DFT results

HSE06 run on amorphous Ga-Zn-O (Ga:Zn = 1:1) containing one interstitial O2 molecule, next to a void, where at charge 0 it settles as molecular O2 in the triplet state, one O lacking metal bonds and the other forming a 2.39 Å bond to Zn (remark: a learned potential made the glass; not checked against measurements, and a related check on crystals missed; one site in one model) finished: transition level below conduction band (0/-2) = 0.85 eV, transition level below conduction band (0/-1) = 1.19 eV, transition level below conduction band (-1/-2) = 0.51 eV
HSE06 (relaxed in HSE06) run on interstitial O in amorphous InGaZnO4, at a site where it rests at charge 0 as a peroxide ion, with O bonded to Zn at 2.05 Å, Ga at 2.07 Å, and O bonded to Ga at 1.95 Å, Zn at 2.10 Å, In at 2.28 Å (remark: a learned potential made the glass; not checked against measurements, and a related check on crystals missed; one site in one model) finished: transition level below conduction band (0/-1) = 1.14 eV, transition level below conduction band (-1/-2) = 1.23 eV, transition level above valence band (0/-2) = 1.24 eV, transition level above valence band (0/-1) = 1.29 eV, transition level above valence band (-1/-2) = 1.19 eV
HISS run on chlorine-on-oxygen substitutional defect in amorphous indium-gallium-zinc oxide (In:Ga:Zn molar ratio of 10:1:1), site: O, original neighbors: In 2.08 Å, Zn 2.09 Å, In 2.11 Å, In 2.52 Å (remark: a learned potential made the glass; not checked against measurements; one site in one model; may include the glass's own relaxation; includes a lasting rearrangement of the glass) finished: transition level below conduction band (+1/-1) = -1.24 eV
HSE06 run on self-trapped holes (a peroxide at charge +2) in amorphous In-Ga-Zn oxide (In:Ga:Zn = 1:1:2), on atoms within a few Å of an O site at the top of the valence band, originally bonded to Zn at 1.93 Å, In at 2.13 Å, Zn at 2.15 Å, In at 2.45 Å (remark: a learned potential made the glass; not checked against measurements, and a related check on crystals missed; one site in one model; includes a lasting rearrangement of the glass) finished: transition level below conduction band (+2/0) = 2.02 eV, transition level above valence band (+2/0) = 0.49 eV
r2SCAN run on nitrogen substituting for oxygen in amorphous gallium zinc oxide with Ga:Zn = 1:5, in place of an O atom that had two Ga neighbors at 1.82 and 1.84 Å and one Zn neighbor at 1.98 Å (remark: a learned potential made the glass; not checked against measurements, and a related check on crystals missed; a single hole may be bound too weakly; one site in one model; the holes would rather be in the valence band) finished: transition level below conduction band (+1/0) = 2.17 eV, transition level above valence band (+1/0) = -0.84 eV
HSE06 run on nitrogen-on-oxygen substitutional defect in amorphous indium-gallium-zinc oxide (In:Ga:Zn molar ratio of 5:1:3), at an O site with original Zn–O bonds of 1.90 and 2.10 Å and In–O bonds of 2.11 and 2.15 Å (remark: a learned potential made the glass; not checked against measurements, and a related check on crystals missed; a single hole may be bound too weakly; one site in one model) finished: transition level below conduction band (+1/0) = 0.52 eV, transition level below conduction band (0/-1) = 0.65 eV, transition level above valence band (+1/0) = 1.62 eV, transition level above valence band (0/-1) = 1.49 eV
HSE06 (relaxed in HSE06) run on nitrogen substituting for oxygen in amorphous indium zinc oxide with In:Zn = 5:1, at the position of a host O atom formerly bound to In (2.04 Å), In (2.11 Å) and In (2.15 Å) (remark: a learned potential made the glass; not checked against measurements, and a related check on crystals missed; the RPA puts such levels lower in energy; one site in one model) finished: transition level below conduction band (+1/-1) = 0.60 eV
DD-PBE0 run on interstitial O in amorphous Ga2O3, at a site where it rests at charge 0 as a peroxide ion, with O bonded to Ga at 1.93 Å, Ga at 1.95 Å, and O bonded to Ga at 1.93 Å (remark: a learned potential made the glass; not checked against measurements, and a related check on crystals missed; one site in one model) finished: transition level below conduction band (0/-2) = 1.76 eV, transition level above valence band (0/-2) = 3.20 eV